DFT results

[DFT (r2SCAN)] wurtzite aluminum nitride (P6_3mc), C in an interstitial position, net charge +4 e: q_Bader(N) averaged over 3 atoms 1.4 Å from the defect center = -1.88 e, q_Bader(Al) averaged over 3 atoms 2.2 Å from the defect center = 2.39 e, q_Bader(Al) averaged over 3 atoms 2.7 Å from the defect center = 2.40 e, q_Bader(N) averaged over 3 atoms 3.0 Å from the defect center = -2.38 e, q_Bader(N) averaged over 3 atoms 3.2 Å from the defect center = -2.38 e, q_Bader(Al) averaged over 2 atoms 3.9 Å from the defect center = 2.37 e
[rev-vdW-DF2] an adlayer of acac on Al/Ir-terminated IrAl(110), 1.79 nm² cell, acac: acetylacetonate (remark: not checked against measurements): adlayer formation energy per adsorbate at 0.6 nm⁻², from CH4(g), H2O(g) and H2(g) = 3.84 eV, adlayer formation energy per adsorbate at 1.1 nm⁻², from CH4(g), H2O(g) and H2(g) = 3.79 eV, adlayer formation energy per adsorbate at 1.7 nm⁻², from CH4(g), H2O(g) and H2(g) = 3.89 eV, adlayer formation energy per adsorbate at 2.2 nm⁻², from CH4(g), H2O(g) and H2(g) = 3.94 eV, adlayer formation energy per adsorbate at 2.8 nm⁻², from CH4(g), H2O(g) and H2(g) = 4.03 eV, adlayer formation energy per adsorbate at 3.4 nm⁻², from CH4(g), H2O(g) and H2(g) = 4.38 eV
[PBE0-D3(BJ)//ωB97X-D3(BJ)] dissociative attachment process e + CoOI2 → I + CoOI⁻ in the gas phase (remark: not checked against measurements; a ground state's spin is unsure; an electronic state is unsure): thermodynamic energy threshold E_thr at 0 K = -1.93 eV
[scalar-relativistic MP2] single gas-phase pair of neutral C and Y atoms, classical trajectories on the repulsive branch of the lowest potential curve found, at the stated c.m. energy (remark: not checked against measurements): transport cross section at 100 eV = 2.49 Å², transport cross section at 300 eV = 1.45 Å², transport cross section at 1000 eV = 0.662 Å², transport cross section at 3000 eV = 0.285 Å²
[r²SCAN ΔSCF on r²SCAN+rVV10 geometries] clean Mo(110), Cl atom (bonded to Ti, and to Mo of the surface; one of 2 alike) of intact adsorbed TiCl4, θ = 0.89 nm⁻² (remark: its lab check passed, but had no case like this; partly dissociated, with a bond stretched by over 18%; at best metastable, as a reacted form is lower): Cl 2p3/2 core-level binding energy (CLBE, Fermi-level reference, aligned to one measured peak) = 198.92 eV
[HISS] oxygen vacancy with incorporated fluorine near the interface of amorphous SiO2 on amorphous InGaZnO4, model 2, in the amorphous InGaZnO4, 6.6 Å away from interface 1 (remark: one site in one model; not checked against measurements): F binding energy at fixed charge state q = +1 (free-atom reference, positive = bound) = 6.27 eV, detachment energy of fluorine as a free atom when the Fermi level lies at the conduction band edge of amorphous InGaZnO4 = 5.18 eV
[DD-PBE0 on HSE06 geometries] silicon-I, substitutional Co dopant, charge -2, spin 3/2, about Td symmetry, nucleus: Si with 4 Si at 2.35 to 2.36 Å, 7.71 Å from the atom with the most spin, mean of 12 alike (remark: sensitive to the k-mesh; the isotropic part lacks core polarization): ²⁹Si a_iso = -1.82 MHz, axial component b of the ²⁹Si hyperfine tensor (A∥ = a + 2b) = -0.32 MHz
[hybrid DFT (HSE06)] rutile tin dioxide, substitutional Mg impurity at the Sn site, charge 0, spin 1, about C2v symmetry, nucleus: Mg with 6 O at 2.01 to 2.22 Å, part of the defect, 2.22 Å from the atom with the most spin: ²⁵Mg nuclear quadrupole coupling constant = 7.45 MHz, nuclear quadrupole coupling asymmetry η = 0.00, net unpaired spin inside the atomic Voronoi polyhedron = -0.008 electrons, Ns↑ − Ns↓ in the atom's PAW sphere = -0.001 electrons, l = 1 component of the spin population in the atom's PAW sphere = -0.002 electrons, Nd↑ − Nd↓ in the atom's PAW sphere = -0.001 electrons
[r²SCAN + SOC + Boltzmann transport with a constant relaxation time] BaRu3Sn6 (Cmcm), r2SCAN-optimized geometry with lattice parameters c < a < b (remark: the same calculation in r2SCAN missed its lab check on Hall coefficients for a constant mean free path; so anisotropic that a polycrystal's value can lie far from the mean): ordinary RH at 295 K (H ∥ a, low-field limit, negative if electron-like) = -7.70 ×10⁻¹⁰ m³/C, ordinary Hall coefficient R0 at 295 K in a weak field parallel to b (negative for electron-like carriers) = 9.40 ×10⁻¹⁰ m³/C, ordinary Hall coefficient R0 in the low-field limit (T = 295 K, H ∥ c, negative for electrons) = 32.7 ×10⁻¹⁰ m³/C, direction-averaged ordinary low-field Hall coefficient RH at 295 K (negative for electrons) = 11.5 ×10⁻¹⁰ m³/C
[PBEsol + Landauer transport] interstitial H at the Σ9 (221)[1-10] symmetric tilt grain boundary in fluorite CoSi2, with 2.36 solute atoms per square nanometre (remark: the same calculation in r2SCAN missed its lab check on pure metals' clean boundaries; may not be converged): increase in resistance-area product over the clean boundary = 0.13 fΩ m², areal resistance = 2.03 fΩ m², electron reflection coefficient R (mean) = 62.4 %, areal Landauer conductance = 0.3079 ×10¹⁵ S/m²
[ωB97M-V//ωB97X-D3(BJ)] H⁻ formation from gas-phase Si2H6⁻ by neutral loss of Si2H5 (remark: not checked against measurements; the ion is at best metastable): E_diss at 0 K = 2.48 eV
[r²SCAN ΔSCF on r²SCAN+rVV10 geometries] a-Si3N4 with 4.3 NH2 sites and 4.3 NH sites per nm² of surface, C atom (in C3H9Si; bonded to 3 H and Si; one of 3 alike) of the adsorbed product of the step N-H* + SiMe3(NMe2) → N-SiMe3* + HNMe2, θ = 0.86 nm⁻² (remark: its lab check passed, but had no case like this; one small patch, and a learned potential made the glass; the surface is metastable, as it has a lower form; the product may have lower forms): C 1s XPS binding energy referred to the vacuum level of the surface before adsorption and calibrated to a single measured peak = 288.35 eV
[r²SCAN on PBEsol geometries] MoSi2 (I4/mmm), randomly placed interstitial H atoms, 12.2 per 100 lattice sites: density of states at the Fermi level = 0.23 states/(eV atom)
[optB88-vdW//PBE0-D3(BJ)] gas-phase reaction SiH4 → SiH2 + H2 (remark: the same calculation in ωB97M-V missed its lab check): 298 K enthalpy of reaction = 228.7 kJ/mol
[r²SCAN + Boltzmann transport] fcc Ir(100) roughened by 0.5 monolayer of its own atoms on random lattice sites, mean of 2 samples, 118 Å² surface cell (remark: this method missed its lab check): complement of the specularity parameter, 1 - p (0 for specular scattering) = 0.858, surface-scattering contribution to the resistivity–thickness product per surface, thick-film limit = 6.36 μΩ cm nm
[DFT (r2SCAN)] vanadium nitride (VN) (P-6m2), Ru diffusing by the vacancy mechanism, on the V sublattice, in a pair with one V vacancy (remark: not checked against measurements; activation energies built on it missed their lab check): Em along [001] = 2.87 eV, upper limit on the migration energy for diffusion in all three dimensions = 3.45 eV, E_saddle,max (solute hops) − E_min (solute–vacancy pair) = 1.51 eV
[rev-vdW-DF2//r²SCAN+rVV10] clean Cu(111), reaction C2H5S* → C2H5* + S* at a full inhibitor layer of ethanethiol (bound by EtSH → C2H5S* + ½ H2; 6.1 per nm²), 1.48 nm² of surface per supercell (remark: r2SCAN+rVV10 missed its lab check on layers' densities and losses; a higher saddle may lie on the way; a surface atom is also pulled from its site): activation barrier = 1.14 eV
[DFT (r2SCAN)] Mo3Si (Pm-3n), H migration by the interstitial mechanism, at the highest saddle for diffusion in three dimensions, H next to 1 Si and 2 Mo: Bader charge on H = -0.61 e, H Bader volume = 3.8 Å^3
[LAK ΔSCF on r²SCAN geometries] a-In–Ga–Zn–O with cation ratio In:Ga:Zn = 5:1:3, In atom (with a share of the trapped electrons; neighbours O at 2.12, 2.23, 2.25, 2.25 and 2.29 Å; nearest metal Zn at 3.07 Å; 2.61 Å from the defect) at interstitial H (charge -1; as a hydroxyl; nearest metals In at 2.5 Å, In at 2.6 Å, In at 2.6 Å, In at 2.7 Å and Zn at 3.4 Å) (remark: not checked against measurements; a learned potential made the glass; it may ionize in a larger cell; metals trap two of the electrons, and in HSE06 such forms are almost never as stable as charge +1; includes a lasting rearrangement of the glass; without the cell's charged background, about 0.2 eV higher per unit of positive charge): core-electron binding energy shift ΔCEBE of In 3d from the In mean in the defect-free film = -0.46 eV
[optB88-vdW//rev-vdW-DF2] CNC(CH2)NC(ads) on CN-precovered Ru(0001) with a CN areal density of 3.9 × 10^14 cm⁻², slab area 1.02 × 10⁻¹⁴ cm² per cell (remark: the same calculation in rev-vdW-DF2 missed its lab check on clean surfaces; the layer rearranges into a higher form than its reference, and a lower one may exist): energy of formation from CH4(g), NH3(g) and H2(g) = 5.84 eV, adsorption energy penalty vs. the clean surface (positive = weaker binding) = 0.47 eV
[PBE0-D3(BJ)] gaseous Rh(hfac)(CO)2, hfac: hexafluoroacetylacetonato: dipole moment μ = 0.53 D, ε_HOMO = -7.58 eV, theoretical HOMO–LUMO gap = 4.64 eV, ZPE = 224.3 kJ/mol, absolute entropy at 298 K (standard state) = 555 J/(mol K), harmonic IR peak position of the most intense band = 2137 cm-1
[scalar-relativistic PBE0] an isolated pair of neutral B and Mn atoms, lowest electronic state found, head-on collision, by centre-of-mass energy (remark: not checked against measurements): distance of closest approach at 1 eV = 1.377 angstrom, distance of closest approach at 3 eV = 1.264 angstrom, distance of closest approach at 10 eV = 1.086 angstrom, distance of closest approach at 30 eV = 0.898 angstrom, distance of closest approach at 100 eV = 0.684 angstrom, distance of closest approach at 300 eV = 0.4973 angstrom
[ωB97M-V//ωB97X-D3(BJ)] gaseous RuO2F, name: fluorodioxoruthenium: Ru 4d component of the MO hosting the attached electron after geometry relaxation of the anion = 72 %, O 2p component of the MO hosting the attached electron after geometry relaxation of the anion = 17 %, F 2p component of the MO hosting the attached electron after geometry relaxation of the anion = 9 %, √⟨r²⟩ of the excess-electron orbital at the anion's equilibrium structure = 1.3 angstrom
[DFT (r2SCAN)] indium phosphide (InP) (F-43m), pulled along [100] under a steady isostatic pressure of 8 GPa, otherwise free to deform, stress and strain zeroed after pressurization: true stress in tension at 1% strain = 0.58 GPa, true stress in tension at 2.5% strain = 1.53 GPa, true stress in tension at 5% strain = 3.28 GPa, true stress in tension at 7.5% strain = 5.27 GPa, true stress in tension at 10% strain = 7.45 GPa, true stress in tension at 12.5% strain = 9.78 GPa
[rev-vdW-DF2] CH2CHC_ad → CHCHC_ad + H_ad on the (010) facet of ScSi terminated by both Sc and Si (axis lengths c < a < b): TS C···H distance (bond cleavage) = 1.65 angstrom, abs(ν_imag) at the TS, rigid slab = 1073 cm-1, Bader charge on the adsorbate in the transition state (net) = -2.23 e, E_ZPE(TS) − E_ZPE(IS) = -0.14 eV
[DFT (r2SCAN)] Cu-for-Ni substitution at the Σ5 (310)[001] symmetric tilt grain boundary in NiAl of CsCl type, replacing Ni at the most open boundary site, coverage of one solute atom per 0.78 nm² (remark: not checked against measurements): E_seg vs. substitutional solute in bulk NiAl (E_seg < 0: segregation favored) = -0.13 eV
[r²SCAN on PBEsol geometries] WC (P-6m2), randomly placed B atoms on C sites, 2.9 per 100 lattice sites, or 6% of the C sites: density of states at the Fermi level = 0.19 states/(eV atom)
[TASK on r²SCAN geometries] SiGe (F-43m) with Ga replacing 3.12% of the Si atoms (7.3×10²⁰ cm⁻³), ordered alloy phase, periodic dopants in the neutral charge state, undoped r2SCAN lattice vectors, spin-orbit effects omitted (remark: not checked against measurements): free-hole count per dopant = 1
[PBE0-D3(BJ)] the gas-phase reaction Hf(vinyl)4 → Hf(vinyl)3 + vinyl (remark: not checked against measurements): ΔH_diss(298 K) of the bond = 335.8 kJ/mol, reaction entropy ΔSr (298 K, 1 bar) = 160 J/(mol K)
[CCSD(T)//ωB97X-D3(BJ)] gas-phase dissociative ionization e⁻ + InMe(NH2) → In(NH2)⁺ + CH3 + 2 e⁻ (remark: not checked against measurements): thermodynamic energy threshold E_thr at 0 K = 8.66 eV
[RPBE//r²SCAN+rVV10] five-coordinate site of α-AlF3(01-12), reaction Al* + 3 F* + HCl(g) → Al vacancy + AlF2Cl(g) + HF(g) at a top Al atom (originally bonded to 5 F), periodic surface cell, 1.92 nm² in area (remark: r2SCAN+rVV10 missed its lab check on which materials etch): overall reaction energy per removed atom = 3.43 eV
[RPBE + transition-state theory with r²SCAN vibrations] Al3Y (P6_3/mmc), Y-rich by 0.2 at.% (remark: the same calculation in r2SCAN missed its lab check on diffusion in compounds; a lower path may exist): Ea of the formula-unit net-transport diffusivity (not tracer) at 300 °C, ∥ c = 1.57 eV, log10 of the mass-transport (not tracer) diffusion coefficient of whole formula units in cm²/s at 100 °C along the c axis = -24.0, log10 of the mass-transport (not tracer) diffusion coefficient of whole formula units in cm²/s at 300 °C along the c axis = -16.5, log10 of the mass-transport (not tracer) diffusion coefficient of whole formula units in cm²/s at 400 °C along the c axis = -14.4